Computed values

transition-state theory on r2SCAN+rVV10 gives the reaction O-H* + Ru(EtCp)2 → O-Ru(EtCp)* + EtCpH (Ru(EtCp)2 = bis(ethylcyclopentadienyl)ruthenium) at a full inhibitor layer of acetylacetone (enol) (bound by Hacac → C5H7O2* + H*; 0.7 per nm²) on amorphous SiO2 with 4.1 OH per nm² (1.45 nm² cell, gas at 10 Pa) (remark: not checked against measurements; one patch of a glass that a learned potential made; the product can fall back, so it assumes a further step that takes 1 s; the slab has a lower form; with estimated vibrations) a log10 of net reaction events per site per second at 150 °C, disregarding competing reactions of -15.4, a log10 of net reaction events per site per second at 250 °C, disregarding competing reactions of -14.7 and a log10 of net reaction events per site per second at 350 °C, disregarding competing reactions of -14.0.